With DFT (r2SCAN), we obtain for the (021) facet of BaCa15Ge16O48 [Cm, #8] a surface energy of 1.3 J m⁻². With QSGW, we obtain for AgHg2GaS4 (silver mercury gallium sulfide) [I-42m, #121] a calculated Eg of 1.7 eV. With DFT (r2SCAN), we obtain for the (102) facet of Ti3O5 (trititanium pentoxide) [C2/m, #12] a surface energy of 0.9 J m⁻². With r2SCAN+rVV10, we obtain for the (210) facet of TaReSi (tantalum rhenium silicide) [Pnma, #62] a surface energy of 2.4 J m⁻². With DFT (r2SCAN), we obtain for the (0001) facet of intermetallic ScHf3Zr2 [P-62m, #189] a surface energy of 1.8 J m⁻². Calculations on Rb2AgTaS4 [Fddd] with an optimally tuned hybrid (PBE-based, with a spin-orbit correction) yield a calculated difference between the minimum direct gap and the fundamental gap with the optimally tuned hybrid functional of 0.00 eV. Calculations on the (10-1) facet of LiBa16Cu31O32 (lithium barium copper oxide) [C2/m, #12] with DFT (r2SCAN) yield an ionization potential (IP) of 3.3 eV. Calculations on HgSnAs2 (mercury tin arsenide) [P-4m2, #115] with r2SCAN+rVV10 yield a net magnetization of 0.0 μB per atom.